Simulation summary

LaZnAl [Imm2], (100) surface, 6.9 Å film by DFT (PBEsol) => work function 3.4 eV
A15 Mo3Si, La incorporated on the Mo sublattice, on 1 of 24 sublattice sites by HSE06 hybrid DFT => density of states within about 0.4 eV of the Fermi level 0.412 states/eV per atom
InZnCa [P31m], Ni incorporated on the Zn sublattice, on 1 of 9 sublattice sites by DFT (PBEsol) => substitution energy 0.4 eV
Ga4NbVP2O16 [I-4] by DFT (PBEsol) => electron effective mass 5.46 electron masses
SnCuPd2 [P4/mmm], neutral Sn antisite on the Pd site, 32-atom supercell, referenced to the pure elements by SevenNet-0 (machine-learned potential) => formation energy 1.1 eV
AlTa2Zr3C2(11-20) [P3m1], film 7.9 angstroms in thickness by DFT-LDA (remark: doubtful: it includes the strain energy of another functional's geometry) => surface energy 2.7 J/m²
SnHf3Se8 [P2/m], neutral interstitial O atom, 24-atom supercell, referenced to the pure elements by DFT-LDA (remark: doubtful: it includes the strain energy of another functional's geometry) => formation energy -2.5 eV
K2TeBr4I2 [I4/m], neutral I antisite on the Te site, 36 atoms/cell by r2SCAN meta-GGA => mean outward shift of the defect site's first shell of neighbours 0.085 Å, largest shift of a host atom 0.330 Å
Ta2VMo3 [P4/mmm] by r²SCAN+SOC (remark: doubtful: it includes the strain energy of another functional's geometry) => formation energy -0.2 eV per atom
orthorhombic BaSi2, Mn incorporated on the Si sublattice (site 2 of 3), on 1 of 16 sublattice sites by DFT (PBEsol) (remark: doubtful: the moment doesn't fit the electron count, so bands are partly filled on this k-mesh) => net spin moment of the cell 4.443 μB, largest spin moment on one atom 3.402 μB
Mn4NbP2(100) [P42/mnm], film 10.0 angstroms in thickness by PBEsol+DMFT => largest lasting moment of a d shell in the paramagnet 3.353 μB, largest instantaneous moment of a d shell 3.557 μB
Mo5W4Nb [P4/mmm], neutral Nb monovacancy, 40-atom supercell, referenced to the pure elements by r²SCAN+SOC (remark: doubtful: it includes the strain energy of another functional's geometry) => formation energy 4.5 eV
PbSe [P63/mmc], (10-10) surface, 10.9 Å film by r²SCAN+rVV10 => ionization energy 4.7 eV
In3Te2SeS [P-1] by DFT-LDA => calculated band gap 0.0 eV
Bi2VHf6 [P31m], P incorporated on the Bi sublattice, on 1 of 6 sublattice sites by r2SCAN meta-GGA => density of states within about 0.4 eV of the Fermi level 0.724 states/eV per atom
CdAt3 [C2], neutral At monovacancy (site 2 of 4), 32 atoms/cell by DD-r²SCANH => calculated widest gap near the Fermi level 2.106 eV, net spin moment of the cell 1 μB, largest spin moment on one atom 0.283 μB
SnSrS2(010) [P21/m], film 10.4 angstroms in thickness by r2SCAN meta-GGA => electron affinity 3.1 eV
V2IrTe6 [C2/m], (010) surface, 7.9 Å film by HSE06 hybrid DFT => calculated band gap 0.0 eV
CuMgP(001) [P4/nmm], film 18.3 angstroms in thickness by DFT-LDA => ionization energy 3.3 eV
Cu3LaS3 [R-3], Se incorporated on the S sublattice, on 1 of 12 sublattice sites by MACE-MPA-0 (machine-learned potential) => substitution energy 0.2 eV
Zn4CuHf5(101) [P4/mmm], film 9.5 angstroms in thickness by DFT (PBEsol) => density of states within about 0.2 eV of the Fermi level 0.973 states/eV per atom
Co2BaB2 [I4/mmm], neutral interstitial C atom, 25 atoms/cell by HISS => density of states within about 0.4 eV of the Fermi level 0.246 states/eV per atom
CuAgSbS4 [Imma] by r2SCAN meta-GGA => lattice constant a 6.985 Å, lattice constant b 7.260 Å, lattice constant c 11.40 Å
Ga2Pt3Sr [P6/mmm], neutral Ga antisite on the Pt site, 36-atom supercell, referenced to the pure elements by r²SCAN+SOC (remark: doubtful: it includes the strain energy of another functional's geometry) => formation energy 1.5 eV
Pt2B [P63/mmc] by HSE06 hybrid DFT => density of states within about 0.4 eV of the Fermi level 0.391 states/eV per atom
NiCoPd2Ge2 [P-4m2] by DFT-LDA => density of states within about 0.4 eV of the Fermi level 0.552 states/eV per atom
ordered W0.5Mo4.5Ge3 [C2], neutral W antisite on the Ge site (next to 9 Mo and 1 W), 32-atom supercell, referenced to the pure elements by r2SCAN meta-GGA => formation energy 1.1 eV
AcFBrI, sheet by HISS => calculated widest gap near the Fermi level 5.069 eV, calculated gap between filled and empty levels 5.069 eV
SnAg2Ba2(010) [C2/c], film 6.3 angstroms in thickness by r2SCAN meta-GGA => mean distance to the nearest neighbour 2.993 Å, distance between the film's outermost nuclei 5.419 Å, shortest distance between two atoms 2.713 Å
FeCo10Ni [Pmm2] by BEEF-vdW => density of states within about 0.4 eV of the Fermi level 0.979 states/eV per atom, spin polarisation near the Fermi level -57.62 %, largest spin moment on one atom 2.427 μB
AlRhCa2(11-20) [R3m], film 4.2 angstroms in thickness by r2SCAN meta-GGA => work function 2.7 eV
AuInSn [F-43m], (110) surface, 4.7 Å film by r2SCAN meta-GGA => surface energy 0.6 J/m²